vdW-DF3-opt2 predicts that the (11-20) surface of Y3AuZn2 (P-3m1) (12.5 Å film) (remark: doubtful: it includes the strain energy of another functional's geometry) has a surface energy of 1.19 J/m².

HSE06 hybrid DFT gives the (10-10) surface of MgAl2B6 (P6/mmm) (4.5 Å film) (remark: doubtful: it includes the strain energy of another functional's geometry) a surface energy of 3.01 J/m².

DFT (PBEsol) predicts that the (10-11) W6Ag surface (R-3) (d_slab = 7.8 Å) has a surface energy of 3.34 J/m².

MEAM (force field) predicts that the (0 1 0) Pd2Ni surface (Immm) (d_slab = 9.2 Å) has a surface energy of 1.73 J/m².

SevenNet-0 (machine-learned potential) predicts that the (11-20) LiSrP surface (P-6m2) (d_slab = 4.2 Å) has a surface energy of 0.53 J/m².

DFT-LDA gives the (0 0 1) Rb2CuCl2Br2 surface (Cmce) (d_slab = 10.7 Å) (remark: doubtful: it includes the strain energy of another functional's geometry) a surface energy of 0.22 J/m².

HISS+SOC predicts that the (11-20) BaCu2In surface (R-3m) (d_slab = 9.0 Å) (remark: doubtful: it includes the strain energy of another functional's geometry) has a surface energy of 0.78 J/m².

PET-MAD-S 1.6 (machine-learned potential) gives the (11-20) CaAlSiH surface (P3m1) (d_slab = 4.1 Å) a surface energy of 1.03 J/m².

r2SCAN+rVV10 gives the (101) surface of SrCa5Zn4 (P4/mmm) (10.8 Å film) (remark: doubtful: it includes the strain energy of another functional's geometry) a surface energy of 0.86 J/m².

r2SCAN meta-GGA predicts that the (100) surface of CaTaIr (P4/nmm) (8.9 Å film) has a surface energy of 1.68 J/m².

HSE06 hybrid DFT predicts that the (1 1 0) CsKAgSb surface (Ama2) (d_slab = 12.8 Å) (remark: doubtful: it includes the strain energy of another functional's geometry) has a surface energy of 0.48 J/m².

DFT (PBEsol) gives the (100) surface of Sc2Cu2Zn3 (C2/m) (8.3 Å film) a surface energy of 1.51 J/m².

HSEsol gives the (0 0 1) Y2InN surface (Cmcm) (d_slab = 4.8 Å) (remark: doubtful: it includes the strain energy of another functional's geometry) a surface energy of 1.10 J/m².

MACE-MPA-0 (machine-learned potential) gives the (1 1 0) Ti2Ni2AlBi surface (I-42d) (d_slab = 8.3 Å) a surface energy of 1.33 J/m².

r2SCAN meta-GGA predicts that the (10-10) Zr3Ir2PdAl3 surface (P-62m) (d_slab = 18.5 Å) has a surface energy of 2.27 J/m².

DFT (PBEsol) gives the (100) surface of Cs2PdH4 (P42/mnm) (6.1 Å film) a surface energy of 0.16 J/m².